Ho3ScO6 (R-3) / r²SCAN+rVV10 (remark: 4f levels left out) / calculated band gap Eg: 5.03 eV
rhombohedral LiTaTeO₆ (R3, #146) / HSE06 / calculated band gap Eg: 4.36 eV
trigonal Li₂CdO₂ (P3̄m1, #164) / HSE06 / calculated band gap Eg: 3.61 eV
rhombohedral TlYSe₂ (R3̄m, #166) / DD-r²SCANH with spin-orbit coupling / calculated band gap Eg: 1.98 eV